First-principles data

* MgYNO [Pca21]: OFR2 ΔEf -2.26 eV atom⁻¹
* Sn₅Zn₃ [Pmmm, No. 47]: DFT-r2SCAN V/N 23.1 Å³/atom
* HfPd₂Ge₂ [I4/mmm, No. 139], on the lattice of Co2HfGe2: DFT-r2SCAN calculated band-gap energy 0.00 eV
* InCsS₂ [R3̄m, No. 166], on the lattice of CsScS2: DFT-HSE06 (remark: doubtful) electron effective mass m* 0.37 mₑ
* Sn₄CuPt₃Ba₂ [P4̄m2, No. 115]: MS-PBEl mean density of states in a window of roughly ±0.2 eV centred on EF 0.488 states/eV per atom
* Al₃InNSb₃ [R3m, No. 160]: SevenNet-l3i5 (machine-learned potential) shear modulus (VRH average) 13.32 GPa, modulus of elasticity (Hill average) 36.82 GPa, elastic stiffness constant C11 62.58 GPa, elastic stiffness constant C12 45.52 GPa, elastic stiffness constant C13 39.83 GPa, elastic stiffness constant C33 98.41 GPa
* VMnFeMg [P-43m]: DFT (LDA) (remark: doubtful: it includes the strain energy of another functional's geometry) ΔEf 0.29 eV atom⁻¹
* ordered Cs₁.₅Rb₁.₅Bi [P3m1, No. 156], -0.8% biaxial strain in the (0001) plane: PET-OMAD-S (machine-learned potential) strain energy per atom 0.502 meV/atom, mean in-plane stress σ∥ (positive = tensile) -0.193 GPa
* C₁₂H₄I₄Se₂S₄ [P1̄, No. 2]: HSE06+D3(BJ) V/N 17.0 Å³/atom
* CTe2 [Ibam], started as C2/c: r²SCAN0 calculated direct gap Eg,dir 1.489 eV
* BN [P6̄m2, No. 187]: r²SCAN+rVV10 unit-cell parameter a 2.502 Å, unit-cell edge length c 6.450 Å, mass density 2.357 g/cm^3, nearest-neighbor distance averaged over all atoms 1.445 Å, distance from nitrogen to the closest atom in its first coordination shell 1.445 Å, longest N bond length in the first coordination shell 1.445 Å; vs experimental value: a = 2.504, c = 6.674 Å (α-BN, graphite type); BN (cubic (β), F-43m): density = 3480 kg/m³
* ordered Al₀.₂₅Ga₀.₇₅P₀.₅As₀.₅ [Cm, No. 8]: DFT-r2SCAN unit-cell parameter a 13.05 Å, b-axis lattice constant 3.934 Å, unit-cell edge length c 6.809 Å, mass density 4.323 g/cm^3, nearest-neighbor distance averaged over all atoms 2.386 Å, conventional unit cell angle β 100.0 °